Calculated properties

formula, case, method, remark, "ET,vert(0→+1) − EV(In0.5Ga0.5As) [eV]", "reorganization energy in the final charge state, q = 0 → +1 [eV]", ΔQ between the relaxed geometries of charge states +1 and 0 [amu^½ Å]
a Ga dangling bond (backed by two As and one O) near the interface of Al2O3 on cation-terminated In0.5Ga0.5As(001), "0.4 Å into the In0.5Ga0.5As from interface 1, the upper cation-terminated (001) face of In0.5Ga0.5As against Al2O3", HSE06, one site in one model; one charge is only metastable; this method failed its lab check on Si and SiC, 0.19, 0.65, 4.9